DFT results

DFT-HSE06 run on diamond-cubic germanium [Fd-3m], Al–Al complex (Al_Ge–Al_Ge) (remark: shallow levels aren't counted) finished: highest stable charge state q_max = 0 e
DFT-HSE06 run on α-quartz GeO2 [P3121], vacancy of O next to a vacancy of O (remark: v_O–v_O(+4) may not be converged; shallow levels aren't counted) finished: highest stable charge state q_max = 4 e
DFT-HSE06 run on rhombohedral perovskite lanthanum aluminum oxide, vacancy–N complex (V_O–N_O) (remark: N_O–v_O(+6) may not be converged; shallow levels aren't counted) finished: highest stable charge state q_max = 6 e